{"compound": "tantalum (110) surface, bare before adsorption, with 4.3 × 10¹⁴ O atoms/cm² adsorbed", "system": "surface unit cell of 0.92 nm²", "method": "r²SCAN+rVV10", "remark": "from a provisional projection", "pre-modification mean ICOHP of the Ta-Ta back bonds that survive, at surface Ta that becomes bonded to 1 added O [eV]": -2.38, "⟨ICOHP⟩ of intact Ta–Ta backbonds, after modification, surface Ta with 1 added O [eV]": -2.23}